tetragonal Hf₃Ge₂ (P4/mbm), substitutional Mg impurity at the Ge site (MgGe), 1/12 substitution by r2SCAN meta-GGA => substitutional energy 2.9 eV
tetragonal GaTaSc (P4/nmm), substitutional Si impurity at the Ga site (SiGa), 1/8 substitution by r2SCAN meta-GGA => substitutional energy -0.6 eV
monoclinic ordered Hf₀.₂₅Ti₀.₇₅Ge₀.₅Si₁.₅ (C2), substitutional As impurity at the Ge site (AsGe) (10-fold site), 1/6 substitution by SOGGA11 (remark: doubtful: it includes the strain energy of another functional's geometry) => substitutional energy -0.5 eV
Ti2Zn5Sn (Pbam), Mo substituting for Ti, 1 in 8 by GGA-PBEsol => substitutional energy 1.0 eV
tetragonal Ni₂ZrSi₂ (I4/mmm), substitutional Sn impurity at the Si site (SnSi), 1/10 substitution by HSE06 hybrid DFT => substitutional energy 1.9 eV
orthorhombic CuAg₅ (Amm2), substitutional Pt impurity at the Cu site (PtCu), 1/6 substitution by r2SCAN+SOC (remark: doubtful: it includes the strain energy of another functional's geometry) => substitutional energy -0.5 eV
cubic CaB₁₂Sn (Fm3̄m), substitutional N impurity at the B site (NB), 1/48 substitution by rev-vdW-DF2 (remark: doubtful: it includes the strain energy of another functional's geometry) => substitutional energy 1.5 eV
trigonal SnNb₆S₈ (P3̄), substitutional Se impurity at the S site (SeS) (4-fold site), 1/24 substitution by PET-OMat-S (machine-learned potential) => substitutional energy 0.4 eV